Computed values

rVV10 run on TaRu3 [P6_3/mmc, No. 194] finished: volume per atom = 15 Å3/atom
DFT (r2SCAN) run on MnBe3Se4 [P-43m, No. 215] (remark: not the ground state) finished: volume per atom = 19 Å3/atom
hybrid DFT (HSE06) run on BaCaCdSb2 [Cmc21] finished: volume per atom = 33 Å3/atom
rVV10 run on GaAlSeS [P3m1, No. 156] finished: volume per atom = 24 Å3/atom
PET-MAD-S 1.6 (machine-learned potential) run on ZrNb2Mo2 [Cmcm, No. 63] finished: volume per atom = 18 Å3/atom
DFT (PBEsol) run on BeZn4Se3Te2 [Imm2] finished: volume per atom = 23 Å3/atom
DFT (r2SCAN) run on Sb4SiSe2S6 [R3m] finished: volume per atom = 27 Å3/atom
r2SCAN+D3(BJ)-ATM run on In3Ga2P2As3 [Cm, No. 8] finished: volume per atom = 25 Å3/atom
DFT (PBEsol) run on ordered Cd0.2Hg0.8Se [I-4, No. 82] finished: volume per atom = 29 Å3/atom
SevenNet-0+D3(BJ) (machine-learned potential) run on BaSrAl4O8 [P1, No. 1] finished: volume per atom = 14 Å3/atom
PBEsol+D3 run on half-Heusler LiMgBi [F-43m] finished: volume per atom = 25 Å3/atom
r2SCAN+D3(BJ) run on VSe2 [Cmcm] finished: volume per atom = 20 Å3/atom